First-principles data

| Crystal | Case | Functional | Remark | Result |
|---|---|---|---|---|
| clean (111) surface of Cu2O | C atom (in C2H5; bonded to 2 H and C, and to O of the surface) of reacted GaEt3 (split into C4H10Ga (on O) and C2H5CuO (with CuO from the slab, with no bond to the surface)), coverage 0.81 per nm² | r²SCAN+rVV10 | another termination may be more stable; the surface is metastable, as it has a lower form; includes a rearrangement of the slab; other products may be lower | bond length C-H 1.10 Å; bond length C-C 1.51 Å; bond length C-O (to the surface) 1.44 Å; height above the adsorbate-free surface's top heavy atom 1.8 Å |
| amorphous Al2O3 with 7.2 OH per nm² | C atom (bonded to 3 H and C; one of 8 alike) of intact adsorbed Ti(OiPr)4, coverage 0.45 per nm² | r²SCAN+rVV10 | one small patch, and a learned potential made the glass; the surface is metastable, as it has a lower form; a bond of the surface opens | bond length C-H 1.09 Å; bond length C-C 1.52 Å; height above the adsorbate-free surface's top heavy atom 1.5 Å |
| bare zinc-blende ZnS(110) | C atom (bonded to 3 H and C) of intact adsorbed acetic acid, coverage 0.82 per nm² | r²SCAN+rVV10 | - | bond length C-H 1.09 Å; bond length C-C 1.49 Å; height above the adsorbate-free surface's top heavy atom 2.8 Å |
| clean 4H-SiC(11-20) surface | surface C atom (bonded to H and 3 Si; level with the adsorbate-free surface's top heavy atom) beside reacted EtOH (split into C2H5O (on Si) and H (on C)), coverage 0.93 per nm² | r²SCAN+rVV10 | other products may be lower | bond length C-H 1.09 Å; shortest bond length C-Si 1.82 Å; longest bond length C-Si 1.99 Å |
| hydroxylated m-HfO2(-111) with 2.3 terminal OH, 2.3 bridging OH and 2.3 H2O per nm² | C atom (in C5H5Mg; bonded to H, 2 C and Mg; one of 5 alike) of the adsorbed product of the step O-H* + MgCp2 → O-Mg(C5H5)* + CpH, coverage 0.76 per nm² | r²SCAN+rVV10 | the product may have lower forms | bond length C-H 1.08 Å; shortest bond length C-C 1.41 Å; longest bond length C-C 1.42 Å; bond length C-Mg 2.40 Å; height above the adsorbate-free surface's top heavy atom 2.6 Å |
| clean (110) surface of InP | C atom (in CH3; bonded to 3 H, and to In of the surface) of the adsorbed product of the step AlMe3 → AlMe2* + Me*, coverage 0.68 per nm² | r²SCAN+rVV10 | the product may have lower forms | bond length C-H 1.09 Å; bond length C-In (to the surface) 2.17 Å; height above the adsorbate-free surface's top heavy atom 1.8 Å |
| bare Si0.5Ge0.5(100), with buckled dimers (p(2×2)) | C atom (bonded to 2 H and C, and to Ge of the surface) of intact adsorbed C2H4, coverage 0.82 per nm² | r²SCAN+rVV10 | one random arrangement of the alloy | bond length C-H 1.09 Å; bond length C-C 1.55 Å; bond length C-Ge (to the surface) 2.02 Å; height above the adsorbate-free surface's top heavy atom 1.5 Å |
| non-crystalline SiO2 carrying 4.1 OH per nm² of surface | C atom (in C3H7O2V; bonded to H, O and 2 C) of the adsorbed product of the step O-H* + O-VO(OiPr)2* → (O)2VO(OiPr)* + iPrOH (earlier: VO(OiPr)3 binds at O-H and loses OiPr as iPrOH), coverage 0.69 per nm² | r²SCAN+rVV10 | one small patch, and a learned potential made the glass; the surface is metastable, as it has a lower form; the product may have lower forms | bond length C-H 1.09 Å; bond length C-O 1.46 Å; bond length C-C 1.51 Å; height above the adsorbate-free surface's top heavy atom 2.4 Å |